* tetragonal V2Pt3 (I4/mmm): PBEsol+SOC (remark: doubtful: it includes the strain energy of another functional's geometry) E_f -0.54 eV/atom
* monoclinic Cs2KInF4 (Cm): PBEsol E_f -2.40 eV/atom
* triclinic FeNiPt2 (P-1): HSE06 E_f -0.44 eV/atom
* VCr2 (P21/m): PET-OMat-S (machine-learned potential) E_f -0.04 eV/atom
* chalcopyrite CuGaTe2 (I-42d): LDA E_f -0.25 eV/atom; vs observed: formation enthalpy -168.2 kJ/mol
* orthorhombic HfZrTi6Ge4 (Amm2): PBEsol E_f -0.70 eV/atom
* SrNi2Sn2 (I4/mmm): r2SCAN E_f -0.39 eV/atom
* rhombohedral V2TiTa2C5 (R3m): SevenNet-l3i5 (machine-learned potential) E_f -0.62 eV/atom
* tetragonal FeCo2Ni (I4/mmm): RPA@PBEsol (remark: doubtful: it includes the strain energy of another functional's geometry) E_f -0.01 eV/atom
* Zr2ScN (P63/mmc): r2SCAN E_f -1.00 eV/atom
* C6H18Si2Po (C2/c): SG4 (remark: doubtful: it includes the strain energy of another functional's geometry) E_f -0.18 eV/atom
* chalcopyrite CuGaS2: PBEsol E_f -0.62 eV/atom